We ran HSE06 on r²SCAN geometries on an O atom (bonded to 2 In, 1 Ga and 1 Zn; 3.83 Å from the defect) at interstitial H (charge -1; as a hydroxyl; nearest metals Zn at 2.5 Å, Zn at 2.6 Å, Ga at 2.7 Å, Zn at 2.8 Å and Ga at 3.2 Å) in InGaZnO4 (amorphous, quench rate = 3 K/ps) (remark: such values missed their lab check; a learned potential made the glass; metals trap two of the electrons, and in HSE06 such forms are almost never as stable as charge +1; includes a lasting rearrangement of the glass; the sign means little, as η is near 1) and found that its quadrupole coupling C_Q of ¹⁷O is 3.86 MHz.